DFT results

We ran r²SCAN on the titanium technetium silicide TiTcSi<sub>4</sub> (Cmmm) and found that its crystallographic density D<sub>x</sub> is 5.39 g/cm3, its cohesive energy per atom is 5.39 eV/atom and its D(E<sub>F</sub>) is 0.352 per eV per atom. When Na2GaAlSi2O8 (P-4) is calculated with r²SCAN (remark: without LO-TO splitting), the highest optical phonon frequency at Γ is 1051 cm^-1. We ran r²SCAN on Al2TeO6 (P-31m) and found that its low-frequency dielectric constant is 10.9. We ran r²SCAN, of the electrons alone, at long wavelengths on alpha-TeO<sub>2</sub> (P4<sub>1</sub>2<sub>1</sub>2) and found that its index of refraction is 2.240 and its refractive index anisotropy (Δn) is 0.141. In the lab, TeO2 (P41212) shows a refractive index of 2.35 and a size of the birefringence of 0.16 (paratellurite, single crystal, at 589 nm).